Calculated properties

HSE06 ΔSCF on r²SCAN geometries predicts that an O atom (neighbours Ga at 1.85 Å (which has 5 O), Ga at 1.87 Å (4 O), Ga at 1.95 Å (5 O); 2.57 Å from the defect) at an O vacancy holding one H (charge -1; as H on metal; the missing O was bonded to 3 Ga; nearest metals Ga at 1.7 Å, Ga at 1.7 Å, Ga at 2.0 Å, Ga at 3.3 Å and Ga at 3.3 Å) in amorphous Ga₂O₃ (a-Ga₂O₃) (remark: not checked against measurements; a learned potential made the glass; metals trap two of the electrons; without the cell's charged background, about 0.2 eV higher per unit of positive charge) has a ΔBE(O 1s) relative to the O mean in the defect-free film of -0.13 eV.
vdW-DF2 gives dimethylaminosilane on a bare IrO₂(110) slab (adsorbed as the whole molecule, 0.83 per square nanometre) (remark: partly dissociated, with a bond stretched by over 18%; the thin slab distorts; at best metastable, as a reacted form is lower in r2SCAN+rVV10) a length of the shortest adsorbate-to-surface H-Ir bond of 1.78 Å.
r²SCAN+rVV10 gives the reaction Zr-O + HBr → Zr-Br + H-O of one molecule with one Zr-O bond in non-crystalline ZrO₂ (representative scissile bond of 2.18 Å, attacked Zr center 7-fold coordinated by O, departing O 3-fold by Zr, angled 102° and 103° from that bond) (remark: this method missed its lab check on reaction energies; a learned potential made the glass; other bonds change too; the search is unsure in glasses with a metal; the attacked bond doesn't fully break) a ΔG of reaction at 25 °C, 1 bar per gas of 2.22 eV, a ΔG of reaction at 400 °C, 1 bar per gas of 2.83 eV and a ΔG of reaction at 900 °C, 1 bar per gas of 3.62 eV.
PBEsol predicts that zincblende Al₀.₇₅Sc₀.₂₅N with 8.33% of the cations replaced by Be and 8.33% of the anions by O (fully relaxed, single Al₃₂Sc₁₂Be₄N₄₄O₄ SQS) (remark: not checked against measurements) has a lattice parameter a of 4.463 Å.
r²SCAN predicts that a nearest-neighbor Al_La–F_O pair in hexagonal lanthanum oxide (charge +1, on the O site with 6 La at 2.73 Å, atom: Al with 4 O at 1.80 to 1.81 Å, part of the defect) has an Al Bader charge q (ground state) of 2.45 e.
r²SCAN predicts that an H atom (neighbours Zn at 1.69 Å (which has 3 O), Zn at 1.81 Å (3 O), Zn at 1.84 Å (3 O); nearest O at 2.67 and 2.75 Å) at an O vacancy holding one H (charge +1; as H on metal; the missing O was bonded to 1 In and 3 Zn; nearest metals Zn at 1.8 Å, Zn at 1.8 Å, Zn at 2.0 Å, In at 2.4 Å and Ga at 3.6 Å) in amorphous oxide with a metal composition of In:Ga:Zn = 1:1:4 (remark: such values missed their lab check, which had only other elements; a learned potential made the glass; the sign means little, as η is near 1) has a C_Q(²H) of 0.043 MHz and a quadrupolar asymmetry parameter ηQ of 0.99.
r²SCAN gives an O atom (bonded to 3 In; 3.33 Å from the defect) at an O vacancy (charge 0; the missing O was bonded to 2 In and 2 Ga; nearest metals In at 1.9 Å, Ga at 2.1 Å, Ga at 2.2 Å, In at 2.4 Å and Zn at 2.9 Å) in amorphous oxide with a metal composition of In:Ga:Zn = 2:1:2 (remark: not checked against measurements; a learned potential made the glass; it may ionize in a larger cell; with the core hole its sign may differ) an O 1s BE shift (initial state only) vs. mean O BE of the defect-free film of 0.12 eV and an initial-state O 1s core-level shift (CLS) from the same atom's binding energy in the pristine structure of 0.08 eV.
a mean-field microkinetic model on RPBE//rev-vdW-DF2 (worse than guessing on published processes) predicts that thermal ALD of Ti5Si3 on Si/Ti-terminated Ti5Si3(0001) from Ti(N(CH3)2)2Cl2, then SiH4, then H2 (doses: 10 Pa for 2 s then 100 Pa for 10 s then 100 Pa for 10 s, with 5 s purges) (remark: this model missed its lab check; growth from the precursor alone may be false; the model has no sink for the precursor's carbon, so any that stays limits growth; no growth of Ti5Si3, with solid TiH2 favoured; that may be false, as this functional puts deposition too far uphill) has a net number of Si atoms deposited per unit area per cycle at 100 °C of 0.00 atoms/nm² and a net number of Ti atoms deposited per unit area per cycle at 100 °C of 0.00 atoms/nm².
PW6B95-D3(BJ)//ωB97X-D3(BJ) gives the product complex of the gas-phase ligand exchange RhH2Cl + BH3 → RhH3 + BH2Cl (singlet) (remark: not checked against measurements) an enthalpy minus the summed enthalpies of the isolated reactants, all at 298 K of -183.8 kJ/mol.
HSE06 ΔSCF on r²SCAN+rVV10 geometries gives a C atom (in C4H10AlO; bonded to 3 H and Al) of reacted AlMe2(OiPr) (split into C4H10AlO (on Cu and O) and CH3 (on O)) on bare, unpassivated (111) Cu₂O (coverage 0.81 × 10¹⁴ cm⁻²) (remark: its lab check passed, but had no case like this; another termination may be more stable; the surface is metastable, as it has a lower form; includes a rearrangement of the slab; other products may be lower) a binding energy Eb of the carbon 1s level with respect to the vacuum level of the surface without adsorbates (calibrated to one measured line) of 288.62 eV.
HSE06-D3(BJ)//r²SCAN+rVV10 predicts that the etch step (*O)SiF3 + CF4(g) → *OCF3 + SiF4(g) (CF4 breaking the last Si-O back bond; once the site has reacted with 1 HF) on α-quartz SiO₂(0001) slab terminated with 9.7 fluorine atoms per nm² (1.44 nm² supercell) (remark: not checked against measurements) has an E_ads of the reactant (negative if bound) of -0.13 eV, a net energy change from isolated reactants to isolated products of 0.23 eV, a final-state energy relative to the separated reactants (products still adsorbed) of 0.02 eV and a desorption energy of the gas-phase product of 0.21 eV.
r²SCAN+rVV10 gives the reaction N-SiH(NH2)(NMe2)* + NH3 → N-SiH(NH2)2* + HNMe2 (co-reactant's ligand exchange; following N-H* + SiH(NMe2)3 → N-SiH(NMe2)2* + HNMe2 and then N-SiH(NMe2)2* + NH3 → N-SiH(NH2)(NMe2)* + HNMe2; the grafted Si is bonded to one NH of the surface) on β-Si3N4(0001) with 6.0 NH2 and 6.0 NH per nm² (1.50 nm² cell) a post-reaction bond distance R(Si-N) of the newly formed bond of 1.72 Å.